Calculated properties

* VS2, 2D slab, isotropic in-plane strain of +2%: SevenNet-l3i5+D3(BJ) (machine-learned potential) (remark: without LO-TO splitting) highest phonon wavenumber at q = 0 (without LO–TO splitting) 461 cm⁻¹
* trigonal Cu2ScGaO4 [P-3m1, #164]: MACE-MPA-0 (machine-learned potential) (remark: without LO-TO splitting) highest phonon wavenumber at q = 0 (without LO–TO splitting) 680 cm⁻¹
* rhombohedral K2CdSe2O6 [R-3m, #166], biaxial ε∥ = -1%, (0001) plane: GGA-PBE (remark: without LO-TO splitting) highest phonon wavenumber at q = 0 (without LO–TO splitting) 781 cm⁻¹
* rock-salt TaC [Fm-3m]: r2SCAN+rVV10 (remark: without LO-TO splitting) highest phonon wavenumber at q = 0 (without LO–TO splitting) 541 cm⁻¹
* Li4TaIr3O8 [R-3m]: PET-OMat-S (machine-learned potential) (remark: without LO-TO splitting) highest phonon wavenumber at q = 0 (without LO–TO splitting) 494 cm⁻¹
* cubic Li2PdCd [Fm-3m, #225], with the lattice vectors of Li2PdAg: r²SCAN (remark: without LO-TO splitting) highest phonon wavenumber at q = 0 (without LO–TO splitting) 440 cm⁻¹
* trigonal RuCu [P3m1, #156]: MACE-MPA-0 (machine-learned potential) (remark: without LO-TO splitting) highest phonon wavenumber at q = 0 (without LO–TO splitting) 236 cm⁻¹
* rhombohedral ScInGa2O6 [R3, #146], biaxial ε∥ = +2.4%, (0001) plane: GGA-PBE (remark: without LO-TO splitting) highest phonon wavenumber at q = 0 (without LO–TO splitting) 588 cm⁻¹